DFT results

tetragonal PtNi2Cu5 (space group I4/mmm, No. 139), (100) slab, 5.4 Å film
functional: EAM (force field)
surface formation energy: 1.89 J m⁻²

hexagonal SrPd2Ga (space group P63/mmc, No. 194), (10-10) slab, 11.3 Å film
functional: DFT (PBEsol)
surface formation energy: 1.32 J m⁻²

hexagonal Ni3InBi (space group P-6m2, No. 187), (11-20) slab, 4.3 Å film
functional: DFT (r2SCAN)
surface formation energy: 0.76 J m⁻²

rhombohedral RuCo2Ni (space group R3m, No. 160), (11-20) slab, 3.8 Å film
functional: DFT (r2SCAN)
remark: doubtful
surface formation energy: 2.49 J m⁻²

monoclinic Ba4PtAg2 (space group C2/m, No. 12), (110) slab, 9.0 Å film
functional: hybrid DFT (HSE06)
remark: doubtful: it includes the strain energy of another functional's geometry
surface formation energy: 0.49 J m⁻²

monoclinic NaTmS2O8 (space group P21/m, No. 11), (010) slab, 6.9 Å film
functional: DFT (r2SCAN)
remark: doubtful: it includes the strain energy of another functional's geometry
surface formation energy: 0.41 J m⁻²

tetragonal MgWRh2 (space group P4/mmm, No. 123), (110) slab, 4.0 Å film
functional: DFT (PBEsol)
surface formation energy: 2.41 J m⁻²

tetragonal YSc4N5 (space group I4/m, No. 87), (100) slab, 14.4 Å film
functional: PET-MAD-S 1.6+D3(BJ) (machine-learned potential)
surface formation energy: 2.11 J m⁻²

rhombohedral MgHf2Pt4Zn (space group R-3m, No. 166), (10-10) slab, 6.5 Å film
functional: DFT (PBEsol)
surface formation energy: 1.76 J m⁻²

triclinic V2Mo13 (space group P-1, No. 2), (001) slab, 12.7 Å film
functional: DFT (r2SCAN)
surface formation energy: 3.46 J m⁻²

CoCuInBi (space group Pmc21), (010) surface, 11.0 Å film
functional: DFT (r2SCAN)
remark: doubtful: it includes the strain energy of another functional's geometry
surface formation energy: 0.41 J m⁻²

orthorhombic KTlSe3 (space group Cmc21, No. 36), (110) slab, 12.0 Å film
functional: PET-MAD-S 1.6+D3(BJ) (machine-learned potential)
surface formation energy: 0.33 J m⁻²

mitrofanovite Pt3Te4 (space group R-3m, No. 166), (11-20) slab, 8.0 Å film
functional: DFT (r2SCAN)
surface formation energy: 0.84 J m⁻²

orthorhombic GaAl2PAs2 (space group Immm, No. 71), (100) slab, 5.4 Å film
functional: DFT (r2SCAN)
surface formation energy: 0.89 J m⁻²

trigonal CrWCN (space group P3m1, No. 156), (11-20) slab, 5.6 Å film
functional: DFT (r2SCAN)
remark: doubtful: it includes the strain energy of another functional's geometry
surface formation energy: 3.16 J m⁻²

tetragonal Mg2ZnN2 (space group I4/mmm, No. 139), (110) slab, 6.6 Å film
functional: hybrid DFT (HSE06)
surface formation energy: 0.62 J m⁻²

monoclinic ZrTiNbN3 (space group C2/c, No. 15), (010) slab, 14.0 Å film
functional: DFT (PBEsol)
surface formation energy: 2.59 J m⁻²

monoclinic Co2PtNi2 (space group C2/m, No. 12), (001) slab, 12.1 Å film
functional: HSEsol
remark: doubtful: it includes the strain energy of another functional's geometry
surface formation energy: 2.04 J m⁻²

tetragonal Ti2Co (space group I4/mmm, No. 139), (100) slab, 11.8 Å film
functional: DFT (PBEsol)
surface formation energy: 2.63 J m⁻²

CaScPt2Ga2 (space group P-3m1), (11-20) surface, 6.6 Å film
functional: DFT (r2SCAN)
surface formation energy: 1.42 J m⁻²

Pd4AuIn (space group C2/m), (100) surface, 8.4 Å film
functional: HISS
remark: doubtful: it includes the strain energy of another functional's geometry
surface formation energy: 1.38 J m⁻²

tetragonal CdAs2 (space group P41212, No. 92), (001) slab, 20.6 Å film
functional: DFT-LDA
remark: doubtful: it includes the strain energy of another functional's geometry
surface formation energy: 0.40 J m⁻²

orthorhombic K2PtSb2 (space group Cmcm, No. 63), (100) slab, 13.8 Å film
functional: r²SCAN+rVV10
surface formation energy: 0.30 J m⁻²

trigonal HfZrBiSb (space group P-3m1, No. 164), (11-20) slab, 10.3 Å film
functional: DFT-LDA
remark: doubtful: it includes the strain energy of another functional's geometry
surface formation energy: 1.43 J m⁻²